First-principles data

We ran r2SCAN+rVV10 on a shorted capacitor of polar (Pca21) HfO2 (111) between Ru(0001) electrodes (6 cation planes thick, hcp Ru strained to fit the film, abrupt single-domain model, polarization counted from cubic fluorite, with 1/2 H added for each outermost cation at its top interface, polarized away from the top interface) (remark: not checked against measurements; includes any change in the interface's reconstruction) and found that its H uptake energy of the interface relative to the stoichiometric interface and H$_2$ at 0 K, uncorrected is -0.38 eV per H added.